First-principles data

CuAl2 (I4/mcm, no. 140), Al-site Ag (AgAl), chemical potentials bounded by the elemental phases or spontaneous vacancy formation, competing compounds not considered / PBEsol on r2SCAN geometries (remark: not checked against measurements) / solution energy (Cu-rich, Ag from bulk Ag) 0.29 eV / solution energy (Al-rich, Ag from bulk Ag) 0.55 eV
Cu atom inserted into amorphous GeO2, for q = 0, averaged over cells with only the lowest-energy site of each counted / DD-PBE0 on r2SCAN geometries (remark: not checked against measurements; a learned potential made the glass) / solution energy (against a free Cu atom) -1.81 eV
TaSi2 (P6222, no. 180), Ta-site Ag (AgTa) / PBEsol on r2SCAN geometries (remark: not checked against measurements) / solution energy (against bulk Ag and bulk Ta) 3.69 eV
NiAl (Pm-3m, no. 221), V_Al–F complex, F–Al coordination number 2, V_Al rearranged to V_Ni + Ni_Al, vacancy E_f included, reference states: F2(g) and elemental Al / r2SCAN meta-GGA (remark: not checked against measurements) / solution energy (without zero-point energy) 0.46 eV / solution energy (with zero-point energy) 0.47 eV